| formula | space group | system | functional | volume [Å³/atom] |
|---|---|---|---|---|
| Ti2TaAl3 | Cmmm | -3.6% uniaxial strain along [100] | r2SCAN | 16.0 |